Calculated properties

With r²SCAN+U, we obtain for Na15 O20 W4 [P-1] (remark: the magnetic order is undecided) a largest atomic moment of 0.58 μB.

With r2SCAN, we obtain for Ga7 Gd8 Mn1 O24 [P21/c] (remark: the magnetic order is undecided) a largest atomic moment of 6.86 μB, a magnetisation of 0.00 T and a lead of parallel spins over the best other order of -4 meV per magnetic atom.

Calculations on Sc3Nb3F20 [P1] with r2SCAN yield a largest atomic moment of 0.97 μB, a magnetisation of 0.00 T and a lead of parallel spins over the best other order of -1.2 meV per magnetic atom.

Calculations on Cu16 O24 Sr7 Zn1 [Pm] with r²SCAN+U yield a largest atomic moment of 0.60 μB, a magnetisation of 0.00 T and a lead of parallel spins over the best other order of -161 meV per magnetic atom.

With r²SCAN+U, we obtain for CsRb2MoO5 [I4/mcm] a largest atomic moment of 0.93 μB, a magnetisation of 0.00 T and a lead of parallel spins over the best other order of -11 meV per magnetic atom.

With r²SCAN+U, we obtain for Ca2 Li1 Mn2 Na1 O24 P6 V4 [P1] a largest atomic moment of 4.27 μB, a magnetisation of 0.00 T and a lead of parallel spins over the best other order of -42 meV per magnetic atom.

Calculations on Ba1 Co5 La2 Ni1 Si6 [I-4m2] with r2SCAN (remark: the magnetic order is undecided) yield a largest atomic moment of 1.17 μB, a magnetisation of 0.00 T, a size of the spin polarisation at Fermi level of 0.00 % and a lead of parallel spins over the best other order of -1 meV per magnetic atom.

Calculations on Al1 Cu8 Gd1 Mg3 Se12 Si3 Te4 [Pm] with r2SCAN (remark: the magnetic order is undecided) yield a largest atomic moment of 6.99 μB, a magnetisation of 0.11 T and a lead of parallel spins over the best other order of -1 meV per magnetic atom.

With r2SCAN, we obtain for MnFe3CoAs4 [Cm] (remark: the magnetic order is undecided) a largest atomic moment of 3.30 μB, a magnetisation of 0.00 T, a size of the spin polarisation at Fermi level of 0.00 % and a lead of parallel spins over the best other order of -1 meV per magnetic atom.

Calculations on Cs7BaPd12S16 [Cm] with r2SCAN (remark: the magnetic order is undecided) yield a largest atomic moment of 0.14 μB, a magnetisation of 0.01 T and a size of the spin polarisation at Fermi level of 23 %.

Calculations on Cu1 Hf1 Ni4 [P63mc] with r2SCAN (remark: the magnetic order is undecided) yield a largest atomic moment of 0.40 μB, a magnetisation of 0.15 T, a size of the spin polarisation at Fermi level of 58 % and a lead of parallel spins over the best other order of 2 meV per magnetic atom.

With r2SCAN, we obtain for La7 Pt4 Sn2 [I4cm] a largest atomic moment of 0.04 μB, a magnetisation of 0.02 T and a size of the spin polarisation at Fermi level of 1 %.